Computed values

As measured, CdSe (P63mc) has a bulk modulus of 55 GPa. r²SCAN gives wurtzite cadmium selenide an incompressibility of 52 GPa. GGA-PBEsol gives In3SrZn (space group #42) an incompressibility of 47 GPa.